Calculated properties

Task: estimate the WC result for NbSi (Fm-3m, no. 225).
Answer: DOS near E_F (about ±0.2 eV) 0.711 states/eV per atom and average band velocity magnitude at E_F 5.271 10⁵ m/s

Q: What does DFT (PBEsol) give for Pd2Mn (C2/m, no. 12) (remark: not the ground state)?
A: The V/N is 14.4 A^3/atom.

Q: What does HISS give for GaNiLa (P4/nmm, no. 129)?
A: The DOS near E_F (about ±0.2 eV) is 0.433 states/eV per atom.

Task: estimate the HSE06 hybrid DFT result for CaAsH (P21/m) (on the lattice of SrAsH).
Answer: lowest Γ-point phonon frequency excluding acoustic modes (imaginary reported as negative) 71.19 cm-1

Task: estimate the HSE06 hybrid DFT result for Cd5Hg3S8 (P3m1) (-1% biaxial strain in the (0001) plane).
Answer: V/N 25.4 A^3/atom

Q: What does HSE06 hybrid DFT give for Ta2VN3 (Cm)?
A: The calculated energy gap is 0.00 eV.

Q: What does r2SCAN meta-GGA give for Ti6CoCuRh4 (I4/mmm)?
A: The V/N is 14.4 A^3/atom.

Task: estimate the HSE06 hybrid DFT result for Al3GaP3Sb (Amm2, no. 38).
Answer: V/N 22.5 A^3/atom

Q: What does AM05 give for RuHf2 (P4/mmm, no. 123)?
A: The DOS near E_F (about ±0.2 eV) is 0.721 states/eV per atom.

Task: estimate the r²SCAN+D3(BJ) result for SnSrK2S4 (I-42m, no. 121) (under biaxial strain of -4.5% in the (001) plane).
Answer: ε(0) 8.8

Task: estimate the r²SCANh result for VAgLiKTe4 (I-4, no. 82).
Answer: V/N 33.0 A^3/atom

Q: What does r2SCAN meta-GGA give for HfZr2SnO8 (P-42m)?
A: The lowest Γ-point phonon frequency excluding acoustic modes (imaginary reported as negative) is 113.6 cm-1, the orientationally averaged electronic relative permittivity ε_r,∞ is 4.909, the direction-averaged n(0) is 2.216 and the birefringence (n_e − n_o) is -0.009.